r2SCAN gives monoclinic LiCu2BP2O8(OH)2 (C2/c, no. 15) an elastic constant C46 of 0.6 GPa. r2SCAN predicts that monoclinic Mg4RhAu (C2/m, no. 12) has an elastic constant C46 of 1.0 GPa. r2SCAN gives orthorhombic Sr3MgIn (Cmcm, no. 63) an elastic constant C44 of 18.5 GPa, an elastic constant C55 of 10.5 GPa and an elastic constant C66 of 19.0 GPa. r2SCAN predicts that Pd2Se3 (R-3c) has an elastic constant C11 of 144 GPa, an elastic constant C12 of 87.4 GPa, an elastic constant C13 of 86.7 GPa, an elastic constant C33 of 110 GPa, an elastic constant C44 of 26.5 GPa and an elastic constant C14 of -0.8 GPa. r2SCAN+U predicts that SrLaNiRuO6 (Pc) has an elastic constant C46 of 1.8 GPa. r2SCAN+U gives monoclinic BaV10O17 (C2/c, no. 15) an elastic constant C11 of 312 GPa, an elastic constant C12 of 107 GPa, an elastic constant C13 of 94.8 GPa, an elastic constant C22 of 325 GPa, an elastic constant C23 of 125 GPa and an elastic constant C33 of 299 GPa. r2SCAN+rVV10 gives triclinic C10H9NO5S (P-1, no. 2) an elastic constant C24 of -1.3 GPa, an elastic constant C25 of -0.7 GPa, an elastic constant C26 of 0.0 GPa, an elastic constant C34 of -0.4 GPa, an elastic constant C35 of 1.4 GPa and an elastic constant C36 of 0.1 GPa. r2SCAN predicts that orthorhombic ScZrNi2Al4 (Amm2, no. 38) has an elastic constant C44 of 78.6 GPa, an elastic constant C55 of 86.8 GPa and an elastic constant C66 of 131 GPa. r2SCAN+rVV10 gives triclinic C12H11ClN4O (P-1, no. 2) an elastic constant C24 of -2.8 GPa, an elastic constant C25 of -0.1 GPa, an elastic constant C26 of 1.9 GPa, an elastic constant C34 of 1.6 GPa, an elastic constant C35 of -6.3 GPa and an elastic constant C36 of 2.2 GPa. r2SCAN+rVV10 predicts that triclinic C17H16N2S (P-1, no. 2) has an elastic constant C44 of 9.4 GPa, an elastic constant C55 of 8.3 GPa, an elastic constant C66 of 12.9 GPa, an elastic constant C14 of -2.2 GPa, an elastic constant C15 of -1.8 GPa and an elastic constant C16 of -5.0 GPa. r2SCAN gives monoclinic Li3Pr2(BO3)3 (P21/c, no. 14) an elastic constant C11 of 138 GPa, an elastic constant C12 of 74.4 GPa, an elastic constant C13 of 54.6 GPa, an elastic constant C22 of 173 GPa, an elastic constant C23 of 114 GPa and an elastic constant C33 of 208 GPa. r2SCAN+rVV10 predicts that triclinic C20H12FeN8Pt (P-1, no. 2) has an elastic constant C44 of 2.6 GPa, an elastic constant C55 of 6.2 GPa, an elastic constant C66 of 58.6 GPa, an elastic constant C14 of -2.2 GPa, an elastic constant C15 of 7.3 GPa and an elastic constant C16 of -2.5 GPa. r2SCAN+rVV10 predicts that Ba2MgIn2P4 (C2/m) has an elastic constant C11 of 76.5 GPa, an elastic constant C12 of 27.2 GPa, an elastic constant C13 of 28.2 GPa, an elastic constant C22 of 123 GPa, an elastic constant C23 of 27.8 GPa and an elastic constant C33 of 103 GPa. r2SCAN gives MgAg4In2 (P63/mmc) an elastic constant C11 of 103 GPa, an elastic constant C12 of 80.8 GPa, an elastic constant C13 of 40.8 GPa, an elastic constant C33 of 138 GPa and an elastic constant C44 of 19.0 GPa. r2SCAN+rVV10 gives Pt3Bi4 (C2/m) an elastic constant C46 of 8.4 GPa. r2SCAN predicts that monoclinic Y2RhZn2 (C2/c, no. 15) has an elastic constant C44 of 19.7 GPa, an elastic constant C55 of 28.9 GPa, an elastic constant C66 of 20.1 GPa, an elastic constant C15 of -21.3 GPa, an elastic constant C25 of 8.2 GPa and an elastic constant C35 of -18.5 GPa. r2SCAN predicts that orthorhombic Nb2Al3 (Fdd2, no. 43) has an elastic constant C11 of 283 GPa, an elastic constant C12 of 73.7 GPa, an elastic constant C13 of 98.7 GPa, an elastic constant C22 of 278 GPa, an elastic constant C23 of 99.2 GPa and an elastic constant C33 of 240 GPa. r2SCAN+rVV10 gives monoclinic C7H7ClCoN2O4 (C2/c, no. 15) an elastic constant C11 of 44.1 GPa, an elastic constant C12 of 16.1 GPa, an elastic constant C13 of 12.5 GPa, an elastic constant C22 of 36.5 GPa, an elastic constant C23 of 27.7 GPa and an elastic constant C33 of 93.6 GPa. r2SCAN gives monoclinic La2Ru2Sn (C2/c, no. 15) an elastic constant C11 of 127 GPa, an elastic constant C12 of 69.7 GPa, an elastic constant C13 of 78.3 GPa, an elastic constant C22 of 107 GPa, an elastic constant C23 of 72.9 GPa and an elastic constant C33 of 135 GPa. r2SCAN predicts that Ba3Lu2O7 (I4/mmm) has an elastic constant C11 of 199 GPa, an elastic constant C12 of 52.0 GPa, an elastic constant C13 of 55.9 GPa, an elastic constant C33 of 196 GPa, an elastic constant C44 of 44.8 GPa and an elastic constant C66 of 53.0 GPa. r2SCAN+rVV10 gives monoclinic SnGe2Se6 (C2/c, no. 15) an elastic constant C11 of 45.5 GPa, an elastic constant C12 of 17.8 GPa, an elastic constant C13 of 12.7 GPa, an elastic constant C22 of 29.0 GPa, an elastic constant C23 of 18.8 GPa and an elastic constant C33 of 36.8 GPa. r2SCAN gives hexagonal Pt2GaSn (P-6m2, no. 187) an elastic constant C11 of 179 GPa, an elastic constant C12 of 143 GPa, an elastic constant C13 of 97.9 GPa, an elastic constant C33 of 335 GPa and an elastic constant C44 of 62.0 GPa. r2SCAN gives monoclinic TaPt3 (P21/m, no. 11) an elastic constant C11 of 451 GPa, an elastic constant C12 of 196 GPa, an elastic constant C13 of 205 GPa, an elastic constant C22 of 481 GPa, an elastic constant C23 of 182 GPa and an elastic constant C33 of 465 GPa. r2SCAN+rVV10 predicts that Ca2LaBiN (P4/mmm) has an elastic constant C11 of 113 GPa, an elastic constant C12 of 43.1 GPa, an elastic constant C13 of 35.7 GPa, an elastic constant C33 of 140 GPa, an elastic constant C44 of 38.7 GPa and an elastic constant C66 of 58.9 GPa.